| crystal | space group | theory | shear modulus [GPa] | Young modulus [GPa] |
|---|---|---|---|---|
| Ag2Ti8N9 | P-3m1 | DFT (r2SCAN) | 89 | 236 |